formula & space group & system & theory & result \\
\hline
MoW$_{2}$S$_{5}$Te & Cm, monoclinic & two-dimensional structure, 1 layer & GLLB-SC & hole conductivity effective mass (directional harmonic mean) 0.530 m0 \\
TiZr$_{2}$HfSi$_{4}$ & Pm, monoclinic & - & DFT (r2SCAN) & unit-cell edge length a 5.223 Å; unit cell dimension b 3.747 Å; lattice parameter c 6.866 Å \\
diplatinum silicide & I4/mmm, tetragonal & (100) facet, 7.9 Å film & DFT (PBEsol) & E$_{surf}$ 1.86 J/m^2 \\
Al$_{2}$AsSb & R3m, rhombohedral & - & DFT (LDA) & calculated direct gap E$_{g}$,dir 0.430 eV \\
In$_{2}$CTe & R3m, rhombohedral & (11$\bar{2}$0) facet, 8.0 Å film & PBE+D3(BJ) & calculated direct gap E$_{g}$,dir 0.700 eV \\
NbTaN$_{2}$ & Cmc2$_{1}$, orthorhombic & (110) facet, 4.1 Å film & vdW-DF-cx & calculated band-gap energy 0.00 eV \\
chloromagnesite (magnesium dichloride) & - & two-dimensional structure, 1 layer & PBE+D3(BJ) & electron affinity 2.13 eV \\
Zn$_{4}$CdS$_{4}$Se & Imm2, orthorhombic & neutral Zn monovacancy (site 4 of 4), 30-atom cell, from the pure elements & DFT (PBE) & formation energy E$_{f}$ 4.01 eV \\